According to PBEsol, TaNb3P4 (C2) has a shortest Nb–neighbor distance in the first coordination shell of 2.512 Å and a distance from niobium to the furthest atom in its first coordination sphere of 2.525 Å.

At the r2SCAN level, monoclinic niobium tungsten oxide Nb₃WO₈ (P2/m) shows a shortest Nb–neighbor distance in the first coordination shell of 1.998 Å and a distance from niobium to the furthest atom in its first coordination sphere of 2.087 Å.

According to PBE, TaNbO5 (P21/m) has a shortest Nb–neighbor distance in the first coordination shell of 1.881 Å and a distance from niobium to the furthest atom in its first coordination sphere of 2.304 Å.

At the PBE level, TaNbCN (Cm) shows a shortest Nb–neighbor distance in the first coordination shell of 2.234 Å and a distance from niobium to the furthest atom in its first coordination sphere of 2.271 Å.

According to PBE, Ti2Nb5 (C2/m) has a shortest Nb–neighbor distance in the first coordination shell of 2.785 Å and a distance from niobium to the furthest atom in its first coordination sphere of 3.407 Å.

At the PBE level, Hf5NbN6 (C2/m) shows a shortest Nb–neighbor distance in the first coordination shell of 2.290 Å and a distance from niobium to the furthest atom in its first coordination sphere of 2.317 Å.

At the r2SCAN+D3(BJ) level, monoclinic NbW₂MoS₅Te₃ (Pm) shows a shortest Nb–neighbor distance in the first coordination shell of 2.402 Å and a distance from niobium to the furthest atom in its first coordination sphere of 2.402 Å.

At the PBE level, baddeleyite-type NbNO (P21/c) shows a shortest Nb–neighbor distance in the first coordination shell of 1.989 Å and a distance from niobium to the furthest atom in its first coordination sphere of 2.209 Å.

At the r2SCAN level, monoclinic TaNb₅As₃P₃ (Cm) shows a shortest Nb–neighbor distance in the first coordination shell of 2.526 Å and a distance from niobium to the furthest atom in its first coordination sphere of 2.646 Å.

According to PBE, Nb2CoAlS2 (Pm) has a shortest Nb–neighbor distance in the first coordination shell of 2.451 Å and a distance from niobium to the furthest atom in its first coordination sphere of 2.809 Å.

At the r2SCAN level, monoclinic Nb₈CN₇ (C2/m) shows a shortest Nb–neighbor distance in the first coordination shell of 2.201 Å and a distance from niobium to the furthest atom in its first coordination sphere of 2.226 Å.

According to LDA, tetragonal potassium metaniobate (P4mm) ((001) biaxial strain, ε = +2.25%) (remark: doubtful) has a shortest Nb–neighbor distance in the first coordination shell of 1.914 Å.